DFT results

When WMo3 in Fm-3m is calculated with SevenNet-0 (machine-learned potential), the volume is 16.0 Å^3/atom.
We ran r2SCAN on FeZn2Al6 in P31m and found that its cell parameter a is 7.085 angstrom and its c is 3.021 angstrom.
When V6FeIr in Pm-3 is calculated with PET-OMat-S (machine-learned potential), the bulk modulus is 221 GPa.
We ran MS-B86bl on a palladium dopant on a gold site (next to 11 Au, 1 Pt and 1 Sr) in Au11PtSr in P-1 (1 in 22) (remark: doubtful: it includes the strain energy of another functional's geometry) and found that its energy of substitution is -0.07 eV.
When the (110) surface plane of NiFr2Cl6 in Fm-3m (14.5 Å film) is calculated with r2SCAN, the E_surf is 0.13 J m-2.
When a slab model of the (11-20) surface of Sn4CuCo (about 9 Å thick ({110} on the underlying cubic axes), with Al for the outermost Sn) is calculated with r2SCAN (remark: doubtful), the mean density of states in a window of roughly ±0.2 eV centred on EF is 0.500 states/eV per atom.
We ran PBEsol+D3 on Pb substituting for Sn (next to 4 Ag, 1 Au, 2 Cu and 3 Sn) in AuAg4CuSn4 in Pm (25% Pb) and found that its mean density of states in a window of roughly ±0.4 eV centred on EF is 0.351 states/eV per atom.
We ran PET-OMAD-S (machine-learned potential) on InNb2Ti2 in C2/m and found that its heat of formation is -0.05 eV per atom.
We ran r2SCAN on a carbon dopant on a nitrogen site (site 2 of 6) in TiZrN2 in P3m1 (5.56% C) and found that its cell parameter a is 3.136 angstrom, its c is 15.30 angstrom, its mean distance between the dopant and its 6 nearest neighbours is 2.131 angstrom and its volume change per atom is 0.402 %.
We ran r2SCAN on AlIrRuTi in F-43m and found that its heat of formation is -1.09 eV per atom.
We ran MACE-MPA-0 (machine-learned potential) on the (100) surface plane of InPt2Sr2 in C2/c (19.9 Å film) and found that its E_surf is 0.67 J m-2.
When the (110) surface plane of SnRh8 in I4/mmm (11.5 Å film) is calculated with PBEsol, the mean density of states in a window of roughly ±0.2 eV centred on EF is 1.554 states/eV per atom.
When a sulfur dopant on a phosphorus site (site 2 of 2) in Al4In3P2As5 in P1 (1 in 4) is calculated with r2SCAN, the cell parameter a is 4.112 angstrom, the b-axis lattice constant is 9.169 angstrom, the c is 10.06 angstrom, the mean distance between the dopant and its 4 nearest neighbours is 2.581 angstrom and the volume change per atom is 0.706 %.
We ran PBEsol on a silicon dopant on a carbon site (next to 1 Hf, 2 Nb and 3 Ta) in Nb2Ta2HfC5 in C2/m (1 in 15) and found that its mean density of states in a window of roughly ±0.4 eV centred on EF is 0.327 states/eV per atom.
We ran r2SCAN on a neutral iron antisite on the titanium site in Al3FeTi2 in P63/mmc (36-atom cell) (remark: doubtful) and found that its mean radial displacement of the defect's first coordination shell (positive outward) is -0.007 angstrom and its largest displacement of a host atom is 0.074 angstrom.
When a neutral tin monovacancy (site 5 of 5) in Sn5C3Ge2 in P3m1 (30-atom cell, from the pure elements) is calculated with PBEsol, the formation enthalpy is -0.48 eV.